DFT results

Ta<sub>3</sub>IrGa<sub>5</sub> (P-62m) by PET-OMat-S (machine-learned potential) => mean atomic volume 16.2 Å^3/atom
ordered BeS<sub>0.5</sub>Se<sub>0.5</sub> (P-4m2), under an applied pressure of 3 GPa by PET-OMat-S+D3(BJ) (machine-learned potential) => lowest zone-center optical phonon frequency (negative if imaginary) 179.9 cm-1
NiCuAs<sub>2</sub> (P-3m1) by GAM (remark: without LO-TO splitting) => highest phonon wavenumber at q = 0 (without LO–TO splitting) 240 cm-1
Li<sub>4</sub>PbSb<sub>2</sub> (R-3m) by PET-MAD-S 1.6 (machine-learned potential) => bulk modulus B<sub>0</sub> 33 GPa